Simulation summary

Q: What does r2SCAN give for B33 NiTi [Cmcm] (-1% biaxial strain in the (001) plane)?
A: The a-axis lattice constant is 2.869 angstrom, the b lattice parameter is 9.280 angstrom, the unit-cell edge length c is 4.024 angstrom, the theoretical density is 6.607 g/cm3, the mean nearest-neighbor separation is 2.525 angstrom and the smallest first-neighbour distance of nickel is 2.525 angstrom.
In experiments on unstrained NiTi (phase not stated), the density is 6.45 g/cm³ (near-equiatomic alloy).

Q: What does CAM-B3LYP give for tetragonal Ba₂NaAuO₄ [P4/mmm]?
A: The lowest zone-centre optic mode frequency (negative when imaginary) is 65.48 1/cm.

Q: What does r2SCAN give for Sc2NO [R-3m]?
A: The intrinsic resistivity at 300 K is 11.2 uOhm cm.

Task: estimate the r2SCAN result for orthorhombic In₃GaAl₂Sb₆ [Pmm2].
Answer: direction-averaged hole mass mh (harmonic mean) 0.093 m_e, G_Hill 27.15 GPa, VRH-averaged elastic modulus E 68.76 GPa, Poisson's ratio from the Hill-averaged bulk and shear moduli 0.266 and hardness (Vickers, empirical estimate) 4.100 GPa